DFT results

| compound | system | functional | remark | result |
|---|---|---|---|---|
| reaction Rh(C2H4)2(Cp)* → Rh(C2H4)2* + (Cp)* on Rh(211) precovered with 1.7 (Cp) per nm² | 1.78 nm² cell | rev-vdW-DF2 | the saddle has no imaginary mode on a rigid slab; the search may have missed a lower arrangement of the layer; the saddle is mainly another motion than the bond's breaking | d(Rh–C) at the transition state for the bond being cleaved 2.22 Å; net QTAIM charge on the adsorbate in the transition state -0.35 e; zero-point vibrational energy correction to the forward reaction barrier -0.01 eV |
| the reaction Rh(C2H4)2* → Rh(C2H4)* + C2H4* on Al/Rh-terminated RhAl(110) precovered with 5.9 AlCl per nm² | 1.01 nm² cell | rev-vdW-DF2 | the barrier may be too high, as the path starts above the reactants' lowest state; the layer rearranges into a higher form than its reference, and a lower one may exist; the barrier may be too low, as DFT didn't follow the whole path | d(Rh–C) at the transition state for the bond being cleaved 2.87 Å; imaginary frequency of the transition state (magnitude, rigid slab) 21 cm-1; net QTAIM charge on the adsorbate in the transition state -1.00 e; zero-point vibrational energy correction to the forward reaction barrier -0.05 eV |